DFT results

Q: What does RPBE give for H diffusion along the coincidence interface of W(001) with TiN(001) (matched at 8:9 surface cells, rotated by 45°, TiN strained by -0.2% and -0.2%) (remark: the same calculation in r2SCAN missed its lab check; an idealized interface)?
A: The substitutional hydrogen energy relative to the most stable hydrogen state there is 0.00 eV and the relative energy of interstitial H, referenced to the most stable H state there is 0.01 eV.

Q: What does PBEsol give for H diffusion along the Σ7 (321)[-111] symmetric tilt grain boundary in bcc Mo (remark: the same calculation in r2SCAN missed its lab check)?
A: The substitutional hydrogen energy relative to the most stable hydrogen state there is 1.42 eV and the relative energy of interstitial H, referenced to the most stable H state there is 0.00 eV.

Q: What does r2SCAN give for H diffusion along the coincidence interface of Mo(110) with bcc Ta(110) (matched at 9:8 surface cells, rotated by 19.5°, Ta strained by 1.1% and 1.1%) (remark: this method missed its lab check; an idealized interface; an atom of the conductor has entered the other material)?
A: The substitutional hydrogen energy relative to the most stable hydrogen state there is 1.21 eV.

Task: estimate the r2SCAN result for H diffusion along the coincidence interface of Cu(111) with Si-terminated 3C-SiC(111) (matched at 13:9 surface cells, rotated by 13.9°, SiC strained by -1.4% and -1.4%) (remark: this method missed its lab check; an idealized interface).
Answer: substitutional hydrogen energy relative to the most stable hydrogen state there 0.40 eV and relative energy of interstitial H, referenced to the most stable H state there 0.00 eV